Calculations on Y3Mg3CuZnGa (P-6, No. 174) with r2SCAN meta-GGA yield a colour CIELAB (L*) of 84, a colour CIELAB (a*) of -6, a colour CIELAB (b*) of 8 and a colour CIELAB (C*) of 9. Calculations on TlAgCeCl6 (P-31c) with r²SCAN+rVV10 shifted to the HSE06 gap yield a calculated onset above band gap of 0.15 eV, an onset of direct absorption at 10 per μm of 2.04 eV, a direct absorption at 589 nm of 13 per μm and an efficiency of an ideal solar cell 0.5 μm thick by direct absorption of 23.6 %.